DFT results

bare (100) face of TiN, reaction Ru(dmbd)(CO)3 → Ru(CO)3* + dmbd* (Ru(dmbd)(CO)3 = tricarbonyl(2,3-dimethylbutadiene)ruthenium) at a full inhibitor layer of acetylacetone (enol) (bound by Hacac → C5H7O2* + ½ H2; 3.4 per nm²), 1.78 nm² cell; optB88-vdW//r²SCAN+rVV10 (remark: not checked against measurements; from a constrained structure, not a true saddle); transition-state energy (relative to the separated reactants) 5.82 eV; shift of the transition-state energy by the inhibitor (inhibited less uninhibited surface, each at its best site) 6.74 eV
a-SiO2 slab with 4.1 surface OH per nm², reaction [C6H4N3]* + HfCl4 → Cl* + [C6H4N3]HfCl3 at a full inhibitor layer of benzotriazole (bound by benzotriazole + OH* → C6H4N3* + H2O; 2.1 per nm²), less one molecule per cell,, 1.45 nm² cell; rev-vdW-DF2//r²SCAN+rVV10 (remark: not checked against measurements; an unconfirmed saddle; one patch of a glass that a learned potential made; the reference layer relaxed to a lower form; the slab has a lower form); transition-state energy (relative to the separated reactants) 0.50 eV; activation barrier (from the adsorbed state) 1.66 eV
a-Al2O3 slab with 7.2 surface OH per nm², reaction Mo(CO)6 → Mo(CO)5* + CO at a full inhibitor layer of (dimethylamino)dimethyl(octyl)silane (bound by SiMe2(nOct)(NMe2) + H* → SiC10H23* + C2H7N; 2.7 per nm²), 1.11 nm² cell; ωB97M-V//r²SCAN+rVV10 (remark: not checked against measurements; from a constrained structure, not a true saddle; one patch of a glass that a learned potential made; the slab has a lower form); transition-state energy (relative to the separated reactants) 5.66 eV; activation barrier (from the adsorbed state) 6.44 eV
bare Ru(0001), reaction Ru(tmm)(CO)3 → Ru(tmm)(CO)3* (between the inhibitors; Ru(tmm)(CO)3 = tricarbonyl(trimethylenemethane)ruthenium) at a full inhibitor layer of pivalic acid (bound by tBuCOOH → C5H9O2* + ½ H2; 3.8 per nm²), less one molecule per cell,, 1.57 nm² cell; r²SCAN+rVV10 (remark: not checked against measurements; the inhibitors move aside, over an unknown barrier; the top may be a constrained point on the way into the layer); transition-state energy (relative to the separated reactants) 0.00 eV; activation barrier (from the adsorbed state) 0.55 eV
bare tungsten(110), reaction HfCp(NMe2)3 → C11H22HfN3* + H* (by C-H scission; HfCp(NMe2)3 = (cyclopentadienyl)tris(dimethylamido)hafnium) at a full inhibitor layer of benzaldehyde (bound by benzaldehyde → C7H5O* + ½ H2; 2.0 per nm²), 1.48 nm² cell; optB88-vdW//r²SCAN+rVV10 (remark: not checked against measurements; an unconfirmed saddle); transition-state energy (relative to the separated reactants) 0.08 eV; activation barrier (from the adsorbed state) 1.09 eV; shift of the transition-state energy by the inhibitor (inhibited less uninhibited surface, each at its best site) 2.60 eV
amorphous Si3N4 with 4.3 NH2 and 4.3 NH per nm², reaction N-H* + Mo(PhEt)2 → N-Mo(PhEt)(PhEt·H)* (Mo(PhEt)2 = bis(ethylbenzene)molybdenum), 1.16 nm² cell; ωB97M-V//r²SCAN+rVV10 (remark: r2SCAN+rVV10 missed its lab check on barriers; a lower path may exist; a structure isn't fully relaxed; its edge-sharing tetrahedra may be unusually reactive; one patch of a glass that a learned potential made; the slab has a lower form); transition-state energy (relative to the separated reactants) 1.14 eV
a-HfO2 slab with 6.7 surface OH per nm², reaction O-H* + Ru(tmm)(CO)3 → O-Ru(CO)3(tmm·H)* (Ru(tmm)(CO)3 = tricarbonyl(trimethylenemethane)ruthenium) at a full inhibitor layer of bis(dimethylamino)dimethylsilane (bound by SiMe2(NMe2)2 + H* → SiC4H12N* + C2H7N; 1.7 per nm²), 1.19 nm² cell; rev-vdW-DF2//r²SCAN+rVV10 (remark: not checked against measurements; one patch of a glass that a learned potential made); transition-state energy (relative to the separated reactants) 1.78 eV; activation barrier (from the adsorbed state) 2.17 eV; shift of the transition-state energy by the inhibitor (inhibited less uninhibited surface, each at its best site) 1.25 eV; reaction energy (from the separated reactants to the adsorbed products) 1.31 eV